1. first intermediate on the aqueous Si–N cleavage pathway for H<sub>3</sub>PO<sub>4</sub>-assisted water attack on the silicon nitride cluster Si(NH<sub>2</sub>)<sub>2</sub>(OH)-NH<sub>2</sub>, 3 further explicit waters, etchant at 1 mol/L, associative path; at this point: adduct: ωB97M-V/SMD//B3LYP-D4 Si-N Wiberg bond order (bond to the leaving group) 0.44, intrinsic atomic orbital charge on the central Si 1.77 e, intrinsic atomic orbital charge on the leaving N -0.78 e